Simulation summary

r2SCAN run on ZnInAlO4 (Cmcm) finished: mean atomic volume = 11.5 Å³/atom
r2SCAN's bands fitted to HSE06's (with spin-orbit coupling) run on cubic AcP (Fm-3m), temperature: 600, bands: hse06, carriers: electrons, doping: 19 finished: E_g used (HSE06+SOC) = 0.45 eV
r2SCAN run on trigonal Zn3GaAl4 (P3m1) finished: mean atomic volume = 15.5 Å³/atom
r2SCAN run on orthorhombic Nb2Ge (Fddd) finished: mass per unit volume = 8.39 g cm⁻³, E_hull (compound itself excluded from the hull) = 101 meV per atom, energy of cohesion = 5.99 eV per atom, density of states at the Fermi level = 0.68 per eV per atom
r2SCAN+U run on Ni2O3 (R-3), (0001) surface finished: γ_surf = 1.10 J/m2
linear response in r2SCAN run on orthorhombic V3B8 (Fmmm), spin-orbit: if heavy finished: electron-phonon coupling constant = 0.35
r2SCAN run on orthorhombic NaCoPtO4(100) slab (Pnma), spin-paired calculation finished: ionization potential = 4.24 eV
r2SCAN run on cubic Sc4P3S (Pm-3m) finished: mass per unit volume = 3.42 g cm⁻³, E_hull (compound itself excluded from the hull) = 4 meV per atom, energy of cohesion = 5.51 eV per atom, density of states at the Fermi level = 0.22 per eV per atom
r2SCAN, from the Fermi surface run on tetragonal Lu2CO (P4/mmm) finished: ⟨ω_p⟩ = 2.86 eV
r2SCAN+rVV10 run on rhombohedral Cu3AsS3(10-11) slab (R3c) (remark: may be polar) finished: γ_surf = 0.58 J/m2
r2SCAN with the gap of HSE06, with independent particles run on tetragonal LiGaS2 (I-42d) finished: imaginary refractive index k of the film at 193 nm = 1.24, film refractive index at 193 nm = 2.86
r2SCAN run on CoNi2Be3 (P-3m1), (10-10) surface, no spin finished: γ_surf = 3.24 J/m2
Boltzmann equation in the hybrid HSE06 run on monoclinic La2GaAlO6 (P21/c), temperature: 300 finished: direction-averaged lattice thermal conductivity κ_lat at 300 K from the HSE06 phonon BTE = 4.48 W/m-K, lowest directional lattice thermal conductivity at 300 K from the Boltzmann transport equation with HSE06 = 3.86 W/m-K, lattice thermal conductivity anisotropy ratio κ_max/κ_min at 300 K (BTE, HSE06) = 1.32, avg. phonon linewidth/frequency (300 K, BTE, HSE06) = 2.97 %, κ_C/(κ_P + κ_C) at 300 K (phonon BTE, HSE06) = 17.81 %
PBEsol run on orthorhombic LuPd2Ag2 (Cmmm) finished: mass per unit volume = 11.92 g cm⁻³, E_hull (compound itself excluded from the hull) = 4 meV per atom, density of states at the Fermi level = 0.16 per eV per atom
Boltzmann transport at a constant relaxation time (r2SCAN's bands fitted to HSE06's, with spin-orbit coupling) run on LuCu4Sc3O4Se4 (P4mm), temperature: 600, bands: hse06, doping: 21 finished: thermopower at 600 K for hole doping of 10²¹ cm⁻³ within the constant scattering time approximation = 135 uV/K, conductivity mass for p-type doping of 10²¹ cm⁻³ at 600 K = 0.89 m₀, N_v*K* (p = 10²¹ cm⁻³, T = 600 K) = 5.1, maximum p-type power factor at 600 K (τ = 10 fs) = 58.7 μW/(cm K²), maximum p-type power factor along the best axis at 600 K (τ = 10 fs) = 88.1 μW/(cm K²), thermoelectric power factor (PF) anisotropy ratio, best/worst axis, with hole doping optimised for the best axis (T = 600 K) = 44.9
r2SCANh, of the electrons alone, at long wavelengths run on triclinic K2CdSnTeSeS2 (P1) finished: Δn = 0.359, n = 2.223
strained cells' stresses (r2SCAN+rVV10) run on chalcopyrite BeSnAs2, temperature: 600, bands: hse06, carriers: electrons, doping: 19 finished: longitudinal modulus M passed to AMSET = 132 GPa
r2SCAN+rVV10 run on rhombohedral K2RuOsO6 (R3) finished: mass per unit volume = 5.34 g cm⁻³, E_hull (compound itself excluded from the hull) = 53 meV per atom, energy of cohesion = 4.86 eV per atom
r2SCAN run on CaGeO3 wollastonite (P-1) finished: max. principal κ_L (300 K, BTE, r2SCAN) = 3.08 W/m-K
r2SCAN run on rhombohedral Ag2PdO3 (R3c) finished: net magnetic moment μ = 0.00 μB per atom
r2SCAN, of the electrons alone, at long wavelengths run on KCd2AlTe4 (I-42m) finished: Δn = 0.263, n = 2.700
r2SCAN run on Zr3Zn (P4/mmm) finished: mass per unit volume = 6.69 g cm⁻³, energy of cohesion = 4.76 eV per atom, density of states at the Fermi level = 1.012 per eV per atom
Boltzmann equation in r2SCAN run on CuV3O8 (P-1) finished: relative coherence contribution to the lattice thermal conductivity at 300 K (BTE, r2SCAN) = 6.05 %, mode-averaged phonon linewidth normalized by frequency at 300 K with the r2SCAN meta-GGA = 2.3 %
optB86b-vdW run on tetragonal PbS (P4/ncc) finished: formation energy per atom = -0.55 eV per atom [measured: PbS (Fm-3m): formation enthalpy = -0.5095 eV/atom (single crystal, 298.15 K)]
r2SCAN+rVV10 run on ottemannite Sn2S3 (Pnma), (001) surface finished: γ_surf = 0.22 J/m2
Slack's formula on r2SCAN's elastic constants run on monoclinic PaTa2B3O12 (C2/c) finished: lattice thermal conductivity at 300 K from the Slack model = 7.9 W/m-K
r2SCAN run on cubic Zr6TaN8 (Fm-3m) finished: formation energy per atom = -1.80 eV per atom
r2SCAN run on NbW2 (I4/mmm), (105) surface finished: work function φ = 4.23 eV
Boltzmann transport at a constant relaxation time (r2SCAN's bands fitted to HSE06's, with spin-orbit coupling) run on CsCuHfTe3 (P21/m), temperature: 600, bands: hse06 finished: undoped Seebeck coefficient at 600 K = 45 uV/K
r2SCAN+rVV10 run on rhombohedral NaMgPdAgBiSb (R3m) finished: incompressibility = 60 GPa
r2SCAN run on zircon (ZrSiO4) finished: r2SCAN full-QHA average linear CTE at 300 K = 2.9 ppm/°C, r²SCAN fraction of the positive part of CTE(300 K) compensated by modes with γ_i < 0 = 15 % [measured: linear thermal expansion coefficient = 4.2 10⁻⁶/K (zircon, 273 to 1273 K, mean over range)]
r2SCAN run on trigonal NaLiTa2O4 (P-3m1) finished: mass per unit volume = 9.34 g cm⁻³, E_hull (compound itself excluded from the hull) = 10 meV per atom, energy of cohesion = 6.23 eV per atom